Calculated properties

Crystal, System, Theory, Remark, Result
"H-transfer step from adsorbed CH2CHCH to the Rh(111) surface, CH2CHCH* → CH2CHC* + H*", -, optB88-vdW//rev-vdW-DF2, the same calculation in rev-vdW-DF2 missed its lab check, "E_TS − E_IS, with the adsorbed reactant as initial state 0.40 eV"
cleavage of adsorbed CH3C(CH2)CH2 into a surface-bound trimethylenemethane ligand and one hydrogen adatom on Ru(10-15), tmm: trimethylenemethane, optB88-vdW//rev-vdW-DF2, the same calculation in rev-vdW-DF2 missed its lab check, "E_TS − E_IS, with the adsorbed reactant as initial state 0.52 eV"
the reaction MoCl4* → MoCl3* + Cl* on Mo(321), -, rev-vdW-DF2, this method missed its lab check; it probably has a faster way to split; a reactant or product has no intact minimum; further bonds break past the saddle, "E_TS − E_IS, with the adsorbed reactant as initial state 0.06 eV; transition-state energy referenced to the vapor-phase reactant -5.91 eV"
cyclo[CCH2CH2CHCHCH2CH2CH]* + * → cyclo[CCH2CH2CHCCH2CH2CH]* + H* over Ir(111), -, rev-vdW-DF2, this method missed its lab check, "E_TS − E_IS, with the adsorbed reactant as initial state 0.14 eV"
*COOH → *CO2 + *H on the Al/Rh-terminated RhAl(110) facet, -, RPBE//rev-vdW-DF2, -, "E_TS − E_IS, with the adsorbed reactant as initial state 1.18 eV"
*CH3NH2 → *CH2NH2 + *H on the N/Ti-terminated TiN(100) facet, -, RPBE//rev-vdW-DF2, -, "E_TS − E_IS, with the adsorbed reactant as initial state 1.76 eV; transition-state energy referenced to the vapor-phase reactant 1.40 eV"
Ti(C2H5)(CH3)Cl2* → Ti(CH3)Cl2* + C2H5* on Al-terminated γ-TiAl(110), -, RPBE//rev-vdW-DF2, may include the slab's own magnetism, "E_TS − E_IS, with the adsorbed reactant as initial state 0.59 eV"
reaction Ta(N(CH3)2)(NH2)* → Ta(HN(CH3)2)(NH)* on N-terminated ε-TaN(10-11), -, r2SCAN+rVV10//rev-vdW-DF2, the same calculation in rev-vdW-DF2 missed its lab check, "E_TS − E_IS, with the adsorbed reactant as initial state 1.64 eV"
reaction Mo(CH3C(CH2)(CH3)N)* → Mo* + CH3C(CH2)(CH3)N* on Si-terminated hexagonal MoSi2(10-11), -, r2SCAN+rVV10//rev-vdW-DF2, "the same calculation in rev-vdW-DF2 missed its lab check; the saddle has no imaginary mode on a rigid slab; the surface itself rearranges; the barrier may be too low, as DFT didn't follow the whole path; a much lower path may exist", "E_TS − E_IS, with the adsorbed reactant as initial state 1.71 eV"
reaction chain-C6* → CCCCC* + C* on Co/Si-terminated CoSi(100), chain-C6: a chain of bare carbon atoms, rev-vdW-DF2, "this method missed its lab check; the barrier may be far too high, as the path may not begin at the reactant's lowest pose", "E_TS − E_IS, with the adsorbed reactant as initial state 1.54 eV"
"SiHOCH(CH3)2(a) → SiOCH(CH3)2(a) + H(a) on the Si-terminated (111) face of TiSi2, Strukturbericht C54", -, RPBE//rev-vdW-DF2, -, "E_TS − E_IS, with the adsorbed reactant as initial state 0.71 eV"
"F-transfer step from adsorbed WOF4 to the W(110) surface, WOF4* → WOF3* + F*", -, r2SCAN+rVV10//rev-vdW-DF2, the same calculation in rev-vdW-DF2 missed its lab check, "E_TS − E_IS, with the adsorbed reactant as initial state 0.19 eV; transition-state energy referenced to the vapor-phase reactant -3.21 eV"
COOH* dissociation into CO* and OH* on the Al-terminated θ-CuAl2(001) surface, -, optB88-vdW//rev-vdW-DF2, the same calculation in rev-vdW-DF2 missed its lab check, "E_TS − E_IS, with the adsorbed reactant as initial state 0.35 eV"
dissociation step MoO2(NH2)Br2(ad) → MoO2Br2(ad) + NH2(ad) on β-Mo2N(001) with mixed Mo/N termination, -, rev-vdW-DF2, this method missed its lab check; further bonds break past the saddle, "E_TS − E_IS, with the adsorbed reactant as initial state 0.57 eV"
the reaction CuI* → Cu* + I* on Cu(111), -, rev-vdW-DF2, this method missed its lab check, "E_TS − E_IS, with the adsorbed reactant as initial state 0.12 eV; transition-state energy referenced to the vapor-phase reactant -2.49 eV"